Simulation summary

[an independent-particle absorption spectrum (r2SCAN, shifted to G0W0's gap)] strontium yttrium oxide (SrY2O4) in Fd-3m, gap: G0W0, wavelength: 589, thickness: 500: computed energy of the absorption threshold above the fundamental gap = 0.28 eV, n(589 nm) = 1.82, Δn at 589 nm = 0.000
[an independent-particle absorption spectrum (r2SCAN, shifted to HSE06's gap)] zircon-type ZrSiO4, gap: HSE06, wavelength: 193, thickness: 500: computed energy of the absorption threshold above the fundamental gap = 0.32 eV, polarization-dependent absorption edge shift = 0.01 eV, absorption coefficient at 193 nm = 0.00 per μm, theoretical maximum solar cell efficiency for a film 500 nm thick = 0.0 %, n(193 nm) = 2.36, Δn at 193 nm = 0.015; vs observed: refractive index = 1.93 (zircon, at 589 nm, single value listed), size of the birefringence = 0.06 (zircon, single crystal, high zircon (non-metamict))